Simulation summary

With r2SCAN+U+V (U and V by linear response), we obtain for rock-salt CrN (element: Cr) a band gap calculated with r²SCAN+U+V of 1.73 eV.